Calculated properties

MnFeAs(110) slab (#216), d_slab = 9.6 Å by r²SCAN (remark: doubtful) -> work function 4.08 eV
Pd₆AuAg (#123), neutral palladium vacancy (VPd) (next to 4 Ag and 8 Pd), pure-element reservoirs, 32-atom supercell by r²SCAN -> defect formation energy 1.21 eV